Simulation summary

one Nb atom on suspended single-layer 1H-MoTe2 with two vertically aligned Te vacancies, one per face; RPBE on r2SCAN+rVV10 geometries (remark: not checked against measurements; leaving the opening costs more); cross-layer diffusion barrier starting at the landing site: 0.90 eV
adsorbate-free rutile-type SnO2(110), ordered monolayer of the carboxylic acid C12H24O3 (R-COOH → RCOO* + H*, R = 11-hydroxyundecyl, H* on a surface anion), 2-molecule cell, 4.66 molecules/nm²; rev-vdW-DF2 (remark: this kind of calculation missed its lab check; sensitive to the slab's thickness; such tilts were far too large; not every molecule is bonded to the surface; protons moved, so the layer isn't quite the equation's product); mean tilt angle θ of the tails relative to the surface normal: 39 deg
a free-standing (010) film of 6 cation layers cut from polar orthorhombic (Pca21) HfO2, polar axis c, with 4 H2O taken up on each face per 26 Å² cell; r2SCAN on r2SCAN+rVV10 geometries (remark: the same calculation in r2SCAN+rVV10 missed its lab check; the bare film is only metastable); binding energy per adsorbed H2O relative to the pristine film (negative for favorable binding): -1.243 eV
hexagonal La2O3 in P-3m1, defect pair of a Si-for-La substitution and a Si-for-La substitution (Si_La–Si_La), charge 0, C1 but nearly Cs symmetry, local vibrational mode: the 4th highest of 6; r²SCAN; normalized kinetic energy distribution (KED) weight in the mode for a neighboring O atom 1.67 Å away from the defect's Si: 0.40; normalized kinetic energy distribution (KED) weight in the mode for a neighboring O atom 1.66 Å away from the defect's Si: 0.31; fraction of the mode's kinetic energy on the defect Si atom that is closer to its nearest O: 0.17; normalized kinetic energy distribution (KED) weight in the mode for a neighboring O atom 1.64 Å away from the defect's Si: 0.09
non-crystalline In-Ga oxide of metal composition In:Ga = 1:5, O atom (neighbours Ga at 1.93 Å (which has 4 O), Ga at 1.96 Å (4 O), Ga at 2.00 Å (5 O); 1.98 Å from the defect) at an O vacancy (charge +2; the missing O was bonded to 3 Ga; nearest metals Ga at 1.8 Å, Ga at 2.0 Å, Ga at 2.3 Å, Ga at 2.5 Å and Ga at 3.2 Å); LAK with a full core hole on r2SCAN geometries (remark: such values missed their lab check; a learned potential made the glass; includes a lasting rearrangement of the glass); E_onset(with defect) − E_onset(without defect) for the same atom's O K-edge absorption: -0.24 eV; centre-of-gravity shift of the O K-edge absorption spectrum with respect to the same atom in the defect-free cell: -0.75 eV
AlN(0001) with 3/4 ML NH2 and 1/4 ML NH3 on the Al top layer, one impact of a neutral 50 eV Ar atom, incident along the normal, on a line that passes 0.88 Å from H 0.5 Å above the top and 0.77 Å from H 0.3 Å above the top, slab at 0 K; r2SCAN molecular dynamics (remark: one trajectory, not a mean); residual kinetic energy of the retained atoms when the run ends at 306 fs: 12.01 eV; potential energy change at the end of the simulation (306 fs): 21.07 eV; dissipated energy E_diss from damping that mimics the surrounding solid (end of run, 306 fs): 13.77 eV
I adsorbed on clean InP(110), coverage 12.2 nm⁻², reaction I(g) → I(surface), 1.47 nm² surface cell; RPBE//r2SCAN+rVV10 (remark: r2SCAN+rVV10 missed its lab check on metals; a lower structure may exist; a rebuilt layer, which a real surface needn't reach); avg. reaction energy, zero to current coverage: -1.43 eV
SiHMe3 adsorbed on Si(111), with one CH3 on each top Si atom, coverage 0.87 per nm², intact; rev-vdW-DF2//r2SCAN+rVV10 (remark: not checked against measurements); ΔE_ads (negative means binding): -0.26 eV
(100)-oriented NiO with a clean surface, reaction Ni* + 2 HCl(g) + 2 CO(g) → Ni vacancy holding 2 H + NiCl2(CO)2(g) at a top Ni atom (originally bonded to 5 O), 1.38 nm² surface cell; RPBE//r2SCAN+rVV10 (remark: not checked against measurements); total reaction energy per atom removed: -1.74 eV
bulk GaSb (F-43m) in which S substitutes for 6.25% of the Sb (N_S = 1.1×10²¹ cm⁻³), periodically repeated neutral impurity, at the pure host's r2SCAN+rVV10 lattice constants, SOC not included; HSE06 on r2SCAN geometries (remark: this method missed its lab check); rigid-band blue shift of the absorption edge of the undoped host at the same electron density: 0.681 eV; optical mass for the same number of electrons added to the frozen bands of the undoped host: 0.203 mₑ; unscreened plasma frequency ħω_p (rigid-band model of the undoped host, same electron density): 2.73 eV
(0001) face of ruthenium with 25% of its hcp hollows filled by oxygen in a 2×2 superstructure, Cl atom (bonded to Si, and to Ru of the surface) of intact adsorbed SiMeCl3, 0.99 nm⁻² coverage; RPBE ΔSCF on r2SCAN+rVV10 geometries (remark: not checked against measurements; at best metastable, as a reacted form is lower); core-level Cl 2p3/2 binding-energy shift (relative to Cl bonded to Si in gaseous SiMeCl3, after adding the adsorbate-free surface's work function): -1.17 eV
cubic Ga3AlP4 in P-43m, Zr-for-Ga substitution (Zr_Ga), atomically ordered alloy; HSE (remark: less sure for a partly filled d or f shell; a charge may not be stable; this method missed its lab check); acceptor level (0/-) above E_v: 2.21 eV; acceptor level (0/-) below E_c: 0.08 eV
non-crystalline In-Ga oxide of metal composition In:Ga = 2:1, In atom (with a share of the trapped electrons; neighbours O at 2.10, 2.15, 2.24 and 2.41 Å; nearest metal In at 2.81 Å; 2.6 Å from the defect) at interstitial H (charge -1; as a hydroxyl; nearest metals Ga at 2.4 Å, In at 2.5 Å, In at 2.6 Å, In at 2.6 Å and In at 2.9 Å); HSE06 on r2SCAN geometries (remark: such values missed their lab check, which had only other elements; a learned potential made the glass; it may ionize in a larger cell; metals trap two of the electrons, and in HSE06 such forms are almost never as stable as charge +1); QCC C_Q for In-115: -346 MHz; quadrupole asymmetry parameter η: 0.62
gaseous H2NCH2CH2NH2, name: ethylenediamine; G0W0@ωB97X-D3(BJ)//ωB97X-D3(BJ); ionization energy of occupied level 7, counted from the highest, degenerate levels grouped: 16.9 eV; ionization energy of occupied level 8, counted from the highest, degenerate levels grouped: 17.3 eV; ionization energy of occupied level 9, counted from the highest, degenerate levels grouped: 19.9 eV
OH⁻-induced splitting of Zn(OH)(H2O)2-TeH (ZnTe model cluster) at its Zn–Te bond under aqueous conditions, explicit solvation by 3 extra waters, 1 molar etchant, hydrolytic mechanism; ωB97M-V/SMD//B3LYP-D4 (remark: this method missed its lab check; includes the metal's uptake of water; the metal may hold too few waters); complexation free energy at 25 °C (reactant complex minus separated reactants): -25.7 kJ/mol; free-energy barrier from the separated reactants for Zn–O bond formation and Zn–Te bond cleavage at 25 °C: 11.4 kJ/mol; G(product complex) − G(separated reactants) at 25 °C: 4.9 kJ/mol
α-Al2O3, defect pair of a vacancy on the O sublattice and a La-for-Al substitution (V_O–La_Al), total magnetic moment 1 μB for q = +1 and 0 μB for q = 0; r²SCAN; configuration-coordinate difference ΔQ between the q = +1 and q = 0 equilibrium geometries: 2.07 amu^½ Å; ΔR_max between charge states +1 and 0: 0.18 Å
non-crystalline Ga-Zn oxide of metal composition Ga:Zn = 1:5, O atom (bonded to 1 Ga and 3 Zn; 3.93 Å from the defect) at an O vacancy holding one H (charge -1; as H on metal; the missing O was bonded to 1 Ga and 3 Zn; nearest metals Ga at 1.6 Å, Zn at 1.7 Å, Zn at 2.1 Å, Zn at 2.2 Å and Zn at 3.0 Å); r²SCAN (remark: not checked against measurements; a learned potential made the glass; it may ionize in a larger cell; metals trap two of the electrons, and in HSE06 such forms are almost never as stable as charge +1; without the cell's charged background, about 0.2 eV higher per unit of positive charge; with the core hole its sign may differ); O 1s binding energy shift in the initial-state approximation, relative to the O mean in the pristine film: 0.10 eV; initial-state O 1s core-level binding energy shift relative to the same atom in the defect-free structure: -0.02 eV
alpha-quartz SiO2, defect pair of interstitial Na and a Ga-for-Si substitution (Na_i–Ga_Si), charge 0, atom: O with 1 Si at 1.59 Å, 1 Ga at 1.85 Å and 1 Na at 2.16 Å, 1.8 Å from the defect; r2SCAN ΔSCF (remark: such values missed their lab check); ΔBE(O 1s) vs. defect-free bulk: -1.06 eV; initial-state term of ΔE_B(O 1s) (defective minus perfect crystal): -0.71 eV; final-state relaxation contribution to the O 1s BE shift from the perfect-lattice value: -0.35 eV
Mo((CH3)3CN)2Cl2 adsorbed on Mo(110) precovered with 9.1 NH per nm², surface cell area 1.75 nm²; rev-vdW-DF2 (remark: this method missed its lab check on clean surfaces; the layer rearranges into a higher form than its reference, and a lower one may exist; the layer has a lower arrangement that the search missed); binding energy to the surface (negative if bound): -3.38 eV
lone Zr adatom at a B-type step edge on the Zr(0001) surface; transition-state theory on RPBE with PBEsol's prefactor (remark: the same calculation in r2SCAN+rVV10 missed its lab check on barriers; the program warned about an electronic state; the slab's magnetism may be an artefact; only a scale, as the barrier is under 3 kT); on-terrace surface-diffusion hopping rate per path at 25 °C: 7e+11 s⁻¹; on-terrace surface-diffusion hopping rate per path at 100 °C: 7.9e+11 s⁻¹; on-terrace surface-diffusion hopping rate per path at 250 °C: 9e+11 s⁻¹; on-terrace surface-diffusion hopping rate per path at 400 °C: 9.7e+11 s⁻¹
GaP, defect pair of an O-for-P substitution and a Cd-for-Ga substitution (O_P–Cd_Ga), lowest-energy structure taken separately for each charge; HSE (remark: not checked against measurements); relaxation volume in charge state -2 with the Fermi level at the valence band maximum: -4.5 Å^3; relaxation volume in charge state -2 with the Fermi level at the conduction band minimum: 1.8 Å^3; lowest (most negative or least positive) strain derivative of the formation energy among defect orientations, (001) biaxial tension, charge state -2, Fermi level at the valence band maximum: -25 meV/%; upper bound over defect orientations of the formation energy change per unit tensile biaxial strain in the (001) plane, charge -2, Fermi level at VBM: 134 meV/%; rate of change of the formation energy with uniaxial-stress tensile strain along [110], q = -2, Fermi energy at the valence band edge, lowest value over orientations: -51 meV/%; maximum strain derivative of the defect formation energy over orientations, uniaxial tension along [110], charge state -2, Fermi level at the VBM: 65 meV/%
bixbyite In2O3 in Ia-3, defect pair of a N-for-O substitution and a Ga-for-In substitution (N_O–Ga_In), charge 0, spin 1/2, on the In site with 6 O at a mean 2.19 Å, about C1 symmetry, nucleus: In with 6 O at 2.13 to 2.23 Å, 4.19 Å from the atom with the most spin; DD-PBE0 on HSE06 geometries (remark: the sign means little, as η is near 1); NQCC of ¹¹⁵In: 103 MHz
clean Co(0001), In atom (bonded to 3 Co of the surface) of reacted InCl3 (split into In (on Co) and 3 × Cl (on Co)), 1.19 nm⁻² coverage; PBEsol ΔSCF on r2SCAN+rVV10 geometries (remark: its lab check passed, but had no case like this; its calibration, in a metal, may not carry over; other products may be lower); BE(In 3d5/2) relative to the Fermi edge with single-line experimental calibration: 443.89 eV
interstitial H near the interface of pseudomorphic Si on Si0.75Ge0.25(001), 2.7 Å deep in Si0.75Ge0.25 from interface 1, bonded to 2 Si in the +1 charge state and to 1 Si in the -1 state; HISS (remark: one site in one model; the same calculation in HSE06 missed its lab check); trap energy E_T − E_V for the +1/-1 transition, with respect to the Si0.75Ge0.25 valence band: 0.83 eV